MS2 predicts that germanium monoxide (GeO) (space group Pmn21) has an electron effective mass of 0.42 m_e. PBEsol predicts that double perovskite barium indium tantalate (remark: doubtful) has an electron effective mass of 2.41 m_e. PBE predicts that ordered GeS0.5Te0.5 (space group Cm) (uniaxial strain ∥ [100]: -2.4%) (remark: doubtful) has an electron effective mass of 0.19 m_e. r2SCAN predicts that MnSe2O6 (space group P21/c) (-1.5% uniaxial strain along [001]) (remark: doubtful) has an electron effective mass of 1.36 m_e. PBE predicts that Cd6S7Zn (space group I-4m2) (ε_biax = -3% in the (110) plane) has an electron effective mass of 0.15 m_e. PBE predicts that C6Si5Sn (space group Cm) (+1.5% uniaxial deformation along [001], cell otherwise fixed) has an electron effective mass of 0.40 m_e. PBEsol gives double perovskite BYNO (uniaxial strain ∥ [111]: -4.5%) an electron effective mass of 0.60 m_e. PBE predicts that ordered PbZr0.5Ti0.5O3 (space group Pmm2) (uniaxial strain ∥ [001]: +1%) (remark: doubtful) has an electron effective mass of 1.17 m_e. AM05 predicts that LaPbAlTiO6 (space group P42/mmc) (remark: doubtful) has an electron effective mass of 1.31 m_e. PBEsol gives Sc2GaAlO6 (space group R3) an electron effective mass of 2.67 m_e. GLLB-SC predicts that wurtzite tin carbide (ε_biax = -0.75% in the (0001) plane) has an electron effective mass of 0.09 m_e. non-SCC DFTB+LJ (tight binding) gives boron nitride (BN) (space group P63/mmc) (ε_biax = -1% in the (0001) plane) an electron effective mass of 0.58 m_e. WC predicts that Ba2LaNbS6 (space group C2/m) has an electron effective mass of 0.43 m_e. GLLB-SC predicts that ordered CdCl1.5Br0.5 (space group P3m1) has an electron effective mass of 0.40 m_e. rVV10 gives Cr3O12W (space group Pm) an electron effective mass of 1.82 m_e. PBE predicts that BaPbTi2O6 (space group Amm2) (on the lattice of BaPbSn2O6) has an electron effective mass of 1.27 m_e.